Calculations on CuSn2Sb3 in Cc with r2SCAN+rVV10 yield a volume of 31.2 Å³ per atom.